{"formula": "the aqueous oxidation of the Ge-Si bond of Ge(SiH3)2(OH)-SiH3 (a cluster model of SiGe) by H2O2", "case": "3 further explicit waters, etchant at 1 mol/L, multistep oxidation", "xc": "PBE0-D3(BJ)/SMD//B3LYP-D4", "remark": "this method missed its lab check", "ΔG(IM1) vs. separated reactants (bond intact, 25 °C) [kJ/mol]": 73.7, "free energy of the second intermediate with respect to the isolated reactants, bond unbroken, 25 °C [kJ/mol]": 53.9, "Gibbs energy of the third intermediate relative to the separated reactants, with the bond broken and nothing in its place, 25 °C [kJ/mol]": 53.9, "Gibbs energy of the fourth transition state relative to the separated reactants (Ge-O forms and O-O breaks, 25 °C) [kJ/mol]": 81.5, "Gibbs free energy of the product complex relative to the separated reactants at 25 °C [kJ/mol]": -407.2}
{"formula": "cleavage of the Si-C bond of SiF3-CH2Cl by water in aqueous solution, with SiF3-CH2Cl as a cluster model of a low-k film as made or after a plasma", "case": "model with 3 extra explicit waters, reacting associatively in pure water", "xc": "PBE0-D3(BJ)/SMD//B3LYP-D4", "remark": "this method missed its lab check", "Gibbs free energy of the first intermediate (adduct) relative to the separated reactants at 25 °C [kJ/mol]": 13.7, "Gibbs energy ΔG of the 2nd intermediate (addition complex) relative to the infinitely separated reactants at 25 °C [kJ/mol]": 14.0, "ΔG_TS3 (relative to separated reactants, Si-C breaking, H transfer, T = 25 °C) [kJ/mol]": 134.6, "Gibbs free energy of the product complex relative to the separated reactants at 25 °C [kJ/mol]": -80.2}
{"formula": "cleavage of the Si–N bond of the silicon nitride cluster model Si(NHSiH3)2(OH)-NHSiH3 by H3PO4 in aqueous solution", "case": "extra explicit waters: 3, etchant: 1 M, mechanism: associative", "xc": "PBE0-D3(BJ)/SMD//B3LYP-D4", "remark": "this method missed its lab check", "Gibbs free energy of the first intermediate (adduct) relative to the separated reactants at 25 °C [kJ/mol]": 8.1, "Gibbs energy ΔG of the 2nd intermediate (addition complex) relative to the infinitely separated reactants at 25 °C [kJ/mol]": 4.5, "Gibbs energy at 25 °C of the second transition state, where the silicon–nitrogen bond breaks, referenced to infinitely separated reactants [kJ/mol]": 9.1}
{"formula": "aqueous cleavage of the Si-O bond of Si(OPO(OH)2)(OSiH3)2-OSiH3 (a cluster model of SiO2) by HF2⁻", "case": "extra explicit waters: 3, etchant: 1 M, mechanism: associative", "xc": "ωB97M-V/SMD//B3LYP-D4", "remark": "this method missed its lab check", "Gibbs free energy of the first intermediate (adduct) relative to the separated reactants at 25 °C [kJ/mol]": -6.2}
{"formula": "oxidative attack of Br2 on the Ga–As bond of the Ga(OH)2(H2O)–AsH2 cluster model of GaAs in water", "case": "explicit solvation by 3 extra waters, 1 molar etchant, oxidation in more than one elementary step", "xc": "ωB97M-V/C-PCM//B3LYP-D4", "remark": "this method missed its lab check; includes the metal's uptake of water; the metal may hold too few waters", "ΔG(INT1) relative to the separated reactants, bond intact and no new ligand but water on the metal after oxidant cleavage, 25 °C [kJ/mol]": -122.3}
{"formula": "water-induced Si–O bond scission of Si(OH)F2-OH in aqueous medium", "case": "model with 3 extra explicit waters, reacting associatively in pure water", "xc": "LC-ωPBE-D3(BJ)/SMD//B3LYP-D4", "remark": "this method missed its lab check", "Gibbs free energy of the first intermediate (adduct) relative to the separated reactants at 25 °C [kJ/mol]": 15.7, "ΔG‡(TS2, H transfer) measured from the separated reactants at 25 °C [kJ/mol]": 26.1, "Gibbs energy ΔG of the 2nd intermediate (addition complex) relative to the infinitely separated reactants at 25 °C [kJ/mol]": 26.6, "ΔG‡ for H transfer via TS3 measured from the separated reactants at 25 °C [kJ/mol]": 26.0, "Gibbs energy of the third reaction intermediate (adduct) minus the summed Gibbs energies of the individual reactants at 25 °C [kJ/mol]": 16.4}
{"formula": "aqueous In-As scission with H3PO4 as the etching species (InCl2(H2O)-AsH2 cluster for InAs)", "case": "with 3 extra explicit water molecules and 1 M etchant, route where the new group first attaches to the metal", "xc": "ωB97M-V/SMD//B3LYP-D4", "remark": "this method missed its lab check; includes the metal's uptake of water; the metal may hold too few waters", "ΔG(INT1) at 25 °C relative to separated reactants (scissile bond intact, incoming non-water ligand coordinated to the metal) [kJ/mol]": -8.6, "ΔG‡ of TS2 (2 H transfers) measured from the separated reactants at 25 °C [kJ/mol]": 59.4}
{"formula": "aqueous Si–N bond cleavage in SiF3-NHSiH3 (Si3N4 cluster model) by H2O with the assistance of H2SO4", "case": "with 3 extra water molecules treated explicitly, 1 mol L⁻¹ preassembled etchant, via an associative pathway", "xc": "PBE0-D3(BJ)/SMD//B3LYP-D4", "remark": "this method missed its lab check", "Gibbs free energy of the first intermediate (adduct) relative to the separated reactants at 25 °C [kJ/mol]": 37.8, "ΔG‡(TS2, H transfer) measured from the separated reactants at 25 °C [kJ/mol]": 35.9, "Gibbs energy ΔG of the 2nd intermediate (addition complex) relative to the infinitely separated reactants at 25 °C [kJ/mol]": -4.1, "Gibbs free energy of TS3 (Si–O bond formation with H transfer) relative to the separated reactants at 25 °C [kJ/mol]": 20.6, "Gibbs energy of the third reaction intermediate (adduct) minus the summed Gibbs energies of the individual reactants at 25 °C [kJ/mol]": -14.3}
{"formula": "the aqueous cleavage of the Si-O bond of SiF3-OSiF3 (a cluster model of SiO2) by HF2⁻", "case": "3 further explicit waters, etchant at 1 mol/L, associative path", "xc": "r2SCAN-D4/SMD//B3LYP-D4", "remark": "this method missed its lab check", "Gibbs free energy of the first intermediate (adduct) relative to the separated reactants at 25 °C [kJ/mol]": -41.1, "Gibbs free energy of TS2 (Si–F bond formation with H transfer) relative to the separated reactants at 25 °C [kJ/mol]": -36.7, "Gibbs energy ΔG of the 2nd intermediate (addition complex) relative to the infinitely separated reactants at 25 °C [kJ/mol]": -65.3, "Gibbs energy of the third activated complex (breaking of the Si-O bond and transfer of H) minus that of the separated reactants at 25 °C [kJ/mol]": -50.0, "Gibbs free energy of the product complex relative to the separated reactants at 25 °C [kJ/mol]": -73.7}
{"formula": "Si–O bond scission by H3PO4(aq) at Si(OH)2-O in the Si(OH)2O(SiH2O)2 ring model of strained SiO2", "case": "extra explicit waters: 3, etchant: 1 M, mechanism: associative", "xc": "ωB97M-V/C-PCM//B3LYP-D4", "remark": "this method missed its lab check", "Gibbs free energy of the first intermediate (adduct) relative to the separated reactants at 25 °C [kJ/mol]": 42.7}